First-principles data

## RuZr₄ (No. 87)
GGA-PBEsol results
density of states within about 0.2 eV of the Fermi level: 1.083 states/eV per atom
shear modulus (Hill average): 48.81 GPa
Young's modulus (Hill average): 128.9 GPa
elastic constant C11: 177.6 GPa
elastic constant C12: 93.93 GPa
elastic constant C13: 80.90 GPa

## AuWTa (100) (No. 129), thickness t = 6.6 Å
HSE results
density of states within about 0.2 eV of the Fermi level: 0.510 states/eV per atom

## Sn₃IrCa (100) (No. 107), thickness t = 7.1 Å
GGA-PBEsol results
remark: doubtful: the cells may differ in a second way, such as a distortion that only some of them made, so their differences needn't come from the stated change
density of states within about 0.2 eV of the Fermi level: 0.538 states/eV per atom

## In₂Au₃Pt (100) (No. 12), thickness t = 19.0 Å
LDA results
density of states within about 0.2 eV of the Fermi level: 0.312 states/eV per atom

## Al₃Ir (No. 194)
LDA results
density of states within about 0.2 eV of the Fermi level: 0.236 states/eV per atom

## Ti3VFe4 (P4/mmm)
r²SCAN results
remark: doubtful
density of states within about 0.2 eV of the Fermi level: 0.455 states/eV per atom
spin polarisation near the Fermi level: 49.46 %
largest spin moment on one atom: 1.418 μB

## Zn₃Cu₂Ni (101̄0) (No. 164), thickness t = 10.6 Å
HSE results
remark: doubtful
density of states within about 0.2 eV of the Fermi level: 0.291 states/eV per atom

## Si₂C (100) (No. 119), thickness t = 9.7 Å
HSE results
density of states within about 0.2 eV of the Fermi level: 0.109 states/eV per atom

## W₂Nb₅ (No. 139)
GGA-PBEsol results
density of states within about 0.2 eV of the Fermi level: 0.917 states/eV per atom
shear modulus (Hill average): 59.18 GPa
Young's modulus (Hill average): 162.7 GPa
elastic constant C11: 337.9 GPa
elastic constant C12: 164.6 GPa
elastic constant C13: 155.4 GPa

## Ca₆O₅F (010) (No. 12), thickness t = 10.1 Å
GGA-PBEsol results
density of states within about 0.2 eV of the Fermi level: 0.185 states/eV per atom

## CaPd4In2 (P42/mnm), (100) surface, 7.8 Å film
TASK results
remark: doubtful
density of states within about 0.2 eV of the Fermi level: 0.422 states/eV per atom

## LaCaSi₂, (001) slab, thickness ≈ 13 Å, indices referred to the ordered cell, Sn substituted for the outermost Si
r²SCAN results
density of states within about 0.2 eV of the Fermi level: 0.449 states/eV per atom

## Pd₈SbP₂ (100) (No. 12), thickness t = 7.1 Å
r2SCAN+SOC results
density of states within about 0.2 eV of the Fermi level: 0.486 states/eV per atom

## Sn₄Pt (100) (No. 125), thickness t = 9.7 Å
BEEF-vdW results
density of states within about 0.2 eV of the Fermi level: 0.410 states/eV per atom

## CuNiSb₂ (101̄0) (No. 164), thickness t = 14.0 Å
LDA results
density of states within about 0.2 eV of the Fermi level: 0.400 states/eV per atom

## Ni₂ScP₂ (100) (No. 139), thickness t = 7.4 Å
vdW-DF results
density of states within about 0.2 eV of the Fermi level: 0.532 states/eV per atom

## theta-TaN (112̄0), thickness t = 4.4 Å
GGA-PBEsol results
density of states within about 0.2 eV of the Fermi level: 1.075 states/eV per atom

## Ga₃Sr₂ (100) (No. 43), thickness t = 15.6 Å
HSE results
density of states within about 0.2 eV of the Fermi level: 0.432 states/eV per atom

## InZnPt, (110) slab, ~11 Å thick
MS0 results
remark: doubtful
density of states within about 0.2 eV of the Fermi level: 0.445 states/eV per atom

## Mg2Ga2Al3 (C2/m), (100) surface, 4.7 Å film
HSE results
density of states within about 0.2 eV of the Fermi level: 0.339 states/eV per atom

## Sn₄AuPd₂ (101̄1) (No. 166), thickness t = 11.2 Å
optB88-vdW results
density of states within about 0.2 eV of the Fermi level: 0.325 states/eV per atom

## Co₃IrRu, (010) slab, around 7 Å in thickness, indices relative to the ordered structure's axes
LDA results
density of states within about 0.2 eV of the Fermi level: 1.663 states/eV per atom
spin polarisation near the Fermi level: -11.19 %
largest spin moment on one atom: 1.266 μB

## Co₂SrGeN (No. 63)
GGA-PBEsol results
density of states within about 0.2 eV of the Fermi level: 0.502 states/eV per atom
shear modulus (Hill average): 75.56 GPa
Young's modulus (Hill average): 190.5 GPa
Poisson's ratio (Hill average): 0.261
longitudinal speed of sound in a polycrystal: 5.803 km/s
transverse speed of sound in a polycrystal: 3.302 km/s

## Ni6Cu5Al (Immm), (001) surface, 16.0 Å film
r²SCAN results
density of states within about 0.2 eV of the Fermi level: 0.848 states/eV per atom

## Pd₄CaP₂ (001) (No. 136), thickness t = 7.4 Å
r2SCAN+D3(BJ) results
density of states within about 0.2 eV of the Fermi level: 0.847 states/eV per atom

## YbZnSn (P63mc)
optPBE-vdW results
remark: doubtful
density of states within about 0.2 eV of the Fermi level: 0.134 states/eV per atom

## Ta5Nb2, (101) film, about 10 Å thick ({710} on the underlying cubic axes), with V for the outermost Ta
GGA-PBEsol results
density of states within about 0.2 eV of the Fermi level: 1.157 states/eV per atom

## Cu₂Pt₃ (110) (No. 83), thickness t = 12.9 Å
GGA-PBEsol results
density of states within about 0.2 eV of the Fermi level: 0.983 states/eV per atom

## BaCuBiAs (P4/nmm), (100) surface, 4.4 Å film
r²SCAN results
remark: doubtful
density of states within about 0.2 eV of the Fermi level: 0.376 states/eV per atom

## InTi₂S (112̄0) (No. 160), thickness t = 5.0 Å
HSE results
density of states within about 0.2 eV of the Fermi level: 0.257 states/eV per atom

## GaZn₄Pt₅ (101) (No. 123), thickness t = 8.4 Å
HSE results
remark: doubtful: the cells may differ in a second way, such as a distortion that only some of them made, so their differences needn't come from the stated change
density of states within about 0.2 eV of the Fermi level: 0.233 states/eV per atom

## CuAg₆ (No. 148)
LDA results
density of states within about 0.2 eV of the Fermi level: 0.262 states/eV per atom